* TiBrCl in Imma: LAK highest spin moment of any atom 1.742 μ_B
* Cu2FeSnS4 in Fmm2, #42, +2.25% shear strain between [010] and [100]: PBEsol highest spin moment of any atom 2.827 μ_B, strain energy per atom 0.454 meV/atom, shear stress 0.338 GPa
* ABW-type CsFeSiO4: PBE+U highest spin moment of any atom 4.250 μ_B
* Cd2MnS3 in Imm2, #44: PBEsol highest spin moment of any atom 4.110 μ_B
* Sr4V2O9 in P63/m, #176: PBE+U highest spin moment of any atom 0.000 μ_B
* Cr2Rh3Sb in P-3m1: PBE highest spin moment of any atom 3.170 μ_B
* Gd2Co15Ga2 in R-3m: PBE+U highest spin moment of any atom 7.030 μ_B
* ZnCr2O2Se2 in Cm, spins alternating (010) planes: PBEsol highest spin moment of any atom 2.270 μ_B, E − E(FM start) 1.79 meV per Cr atom
* Cd2MnWO6 in Fm-3m, #225: r2SCAN highest spin moment of any atom 4.150 μ_B
* AgMnAlF6 in P42nm, #102: PBE+U highest spin moment of any atom 4.690 μ_B
* NaLiV2O6 in C2/c, #15: PBE+U highest spin moment of any atom 0.000 μ_B
* Li4Fe3NiO8 in R-3m, #166: LDA highest spin moment of any atom 0.975 μ_B
* LiMn2S4 in Fd-3m: LDA highest spin moment of any atom 2.279 μ_B
* Na4IrO4 in I4/m: HSE06 highest spin moment of any atom 1.750 μ_B
* Rb4Mg3MnF12 in R-3m, #166: r2SCAN highest spin moment of any atom 4.630 μ_B
* Zr3Ti2NiSb3 in P63/mcm, #193: PBE highest spin moment of any atom 0.000 μ_B
* CrF3 in R-3c, #167, spins ferromagnetic: HSE06 highest spin moment of any atom 2.399 μ_B [observed: CrF3 (R-3c): ordered moment = 3 μB (for Cr, 4.2 K)]
* Sr3Ir2NiO9 in P63/mmc, #194: PBE+U highest spin moment of any atom 1.790 μ_B
* Cr2GeO4F2 in Pnma, #62, on the lattice of V2GeO4F2: r2SCAN highest spin moment of any atom 2.396 μ_B
* SrPbCrNbO6 in F-43m, #216: PBE highest spin moment of any atom 2.658 μ_B
* MnVS3 in C2, #5, on the lattice of MnPS3: rev-vdW-DF2 highest spin moment of any atom 2.980 μ_B
* Cs2Ni2O3 in P21/c: PBE+U highest spin moment of any atom 1.560 μ_B
* CuFePt2F12 in P-1, #2, -2.25% uniaxial strain along [100], other dimensions held: PBEsol highest spin moment of any atom 3.880 μ_B, strain energy per atom 1.550 meV/atom, uniaxial stress σ (positive in tension) -1.206 GPa
* Sc2BiFeO6 in Cm, #8: HSE06 highest spin moment of any atom 4.106 μ_B
* WVO3F2 in Cmcm, #63: PBE+U highest spin moment of any atom 2.670 μ_B
* Mn3NiV8O16 in Cm: PBE+U highest spin moment of any atom 4.570 μ_B
* Bi2RuFeO6 in C2/m, at 3 GPa: HSE03 highest spin moment of any atom 4.178 μ_B
* HgMnAl4Se8 in F-43m, #216: HSE06 (remark: not the ground state) highest spin moment of any atom 4.453 μ_B
* Na2MnO3 in C2/m, #12: PBE (remark: not the ground state) highest spin moment of any atom 2.801 μ_B
* KNiF3 in P4/mmm, #123: PBEsol highest spin moment of any atom 1.644 μ_B [observed: KNiF3 (perovskite, Pm-3m): ordered moment = 1.9 μB (for Ni, neutron diffraction)]
* Li2MoFe3O8 in Cmc21: r2SCAN highest spin moment of any atom 4.040 μ_B
* Fe2TiO5 in Cmc21, #36, +3% uniaxial strain along [100]: revPBE highest spin moment of any atom 3.964 μ_B